{"compound": "a single Pd adatom on bare β-Si3N4(0001)", "system": "unreacted with the surface", "method": "r²SCAN+rVV10", "remark": "this method missed its lab check; the surface is metastable, as it has a lower form", "adsorption energy relative to the isolated gas-phase atom (positive = exothermic) [eV]": 4.34}
{"compound": "α-cristobalite SiO2(101) with 4.9 single Si-OH groups per nm²", "system": "reaction O-SbCl2* + H → O-SbCl* + HCl (ligand's removal by a hydrogen atom; following O-H* + SbCl3 → O-SbCl2* + HCl; the grafted Sb is bonded to one O of the surface), periodic surface cell, 1.63 nm²", "method": "transition-state theory on ωB97M-V//r²SCAN+rVV10 with a CCSD(T) cluster correction", "remark": "not checked against measurements", "log10 of the reaction rate per free site in s⁻¹ from the gas at 1 Torr and 100 °C": 1.2, "log10 of the reaction rate per free site in s⁻¹ from the gas at 1 Torr and 200 °C": 2.1, "log10 of the reaction rate per free site in s⁻¹ from the gas at 1 Torr and 300 °C": 2.7, "log10 of the reaction rate per free site in s⁻¹ from the gas at 1 Torr and 400 °C": 3.1}
{"compound": "five-coordinate site of ScF3(100)", "system": "ligand transfer F* + Si(CH3)3(NMe2) → NMe2* + SiF(CH3)3, which hands NMe2 to a top Sc atom (originally bonded to 5 F), 1.62 nm^2 surface supercell", "method": "rev-vdW-DF2//r²SCAN+rVV10", "remark": "r2SCAN+rVV10 missed its lab check on barriers", "activation energy from the adsorbed state [eV]": 1.84, "relative energy of the transition state, with the separated reactants as zero [eV]": 0.44, "reverse barrier from the adsorbed products [eV]": 0.73}
{"compound": "Al2SbAs", "space_group": "P-4m2", "system": "interstitial P, an ordered alloy", "method": "r²SCAN+rVV10 with HSE06 band edges", "remark": "a lower state may be missing; spin-orbit coupling matters here, and is left out", "(0/+) thermodynamic transition level above the valence band edge [eV]": 0.40, "(0/+) thermodynamic transition level below the conduction band edge [eV]": 0.93, "(−/0) thermodynamic transition level above the valence band edge [eV]": 0.78, "(−/0) thermodynamic transition level below the conduction band edge [eV]": 0.55}